Calculated properties

HSE06 ΔSCF on r2SCAN geometries run on amorphous InGaZnO4 generated with a cooling rate of 3 K/ps, Zn atom (neighbours O at 1.93, 2.01 and 2.11 Å; H at 1.78 Å; nearest metal Ga at 2.79 Å; 1.66 Å from the defect) at an O vacancy holding one H (charge -1; as H on metal; the missing O was bonded to 2 In, 1 Ga and 1 Zn; nearest metals Zn at 1.7 Å, Ga at 1.7 Å, In at 2.0 Å, In at 2.3 Å and Zn at 3.2 Å) (remark: not checked against measurements; a learned potential made the glass; it may ionize in a larger cell; metals trap two of the electrons, and in HSE06 such forms are almost never as stable as charge +1; without the cell's charged background, about 0.2 eV higher per unit of positive charge) finished: core-level Zn 2p binding-energy shift (relative to its element's mean in the defect-free film) = 0.08 eV